DFT results

amorphous SiO2 with 4.1 OH per nm², PCl3 adsorbed, 1.45 nm² cell
functional: rev-vdW-DF2//r2SCAN+rVV10
remark: not checked against measurements; one patch of a glass that a learned potential made; the slab has a lower form
molecular adsorption energy, E(surface + molecule) − E(surface) − E(molecule): -0.58 eV

amorphous Si<sub>3</sub>N<sub>4</sub> with surface densities of 4.3 NH<sub>2</sub> and 4.3 NH per nm², Mo(CO)6 adsorbed on a full inhibitor layer of trichloro(propyl)silane (bound by Si(nPr)Cl3 + H* → SiC3H7Cl2* + HCl; 2.6 per nm²), simulation cell cross-section 1.16 nm²
functional: ωB97M-V//r2SCAN+rVV10
remark: not checked against measurements; one patch of a glass that a learned potential made; the slab has a lower form
molecular adsorption energy, E(surface + molecule) − E(surface) − E(molecule): -0.68 eV

amorphous HfO<sub>2</sub> with 6.7 OH/nm², butyl(dimethylamino)dimethylsilane adsorbed, simulation cell cross-section 1.19 nm²
functional: rev-vdW-DF2//r2SCAN+rVV10
remark: not checked against measurements; crowded by its periodic images; one patch of a glass that a learned potential made
molecular adsorption energy, E(surface + molecule) − E(surface) − E(molecule): -1.10 eV

bare (110) face of tungsten, MoOCl4 adsorbed on a full inhibitor layer of aniline (bound by aniline → C6H6N* + ½ H2; 2.0 per nm²), less one molecule per cell,, simulation cell cross-section 1.48 nm²
functional: r2SCAN+rVV10
remark: not checked against measurements
molecular adsorption energy, E(surface + molecule) − E(surface) − E(molecule): -6.93 eV